Task: estimate the HSE06 ΔSCF on r2SCAN geometries result for an O atom (neighbours In at 2.10 Å (which has 4 O), In at 2.12 Å (5 O), In at 2.21 Å (5 O); 2.67 Å from the defect) at an O vacancy holding one H (charge +1; as H on metal; the missing O was bonded to 3 In; nearest metals In at 2.2 Å, In at 2.2 Å, In at 2.3 Å, In at 3.8 Å and In at 3.8 Å) in amorphous In2O3 (remark: not checked against measurements; a learned potential made the glass; without the cell's charged background, about 0.2 eV higher per unit of positive charge).
Answer: oxygen 1s core-level binding energy minus its mean value in the film without defects 0.00 eV